{"compound": "intermetallic Ru4Cu3Ag2", "space_group": "Imm2", "system": "external pressure of 8 GPa", "method": "GGA-PBEsol", "V/N [Å^3/atom]": 13.0}
{"compound": "krypton", "space_group": "P6_3/mmc", "system": "external pressure of 0.5 GPa", "method": "rVV10", "V/N [Å^3/atom]": 39.3}